First-principles data

CaMg₂Sb₂ [P3̄m1, no. 164] (carriers: electrons) was studied in PBEsol, with the gap widened to HSE06's, where its optical dielectric constant ε_∞ with the gap opened to match HSE06 equals 9.7 and its static dielectric constant with the band gap corrected to the HSE06 value equals 16.5.

Within PBEsol, with the gap widened to HSE06's, KLiTe [P4/nmm, no. 129] (carriers: holes) is found to have an optical dielectric constant ε_∞ with the gap opened to match HSE06 of 4.1 and a static dielectric constant with the band gap corrected to the HSE06 value of 8.2.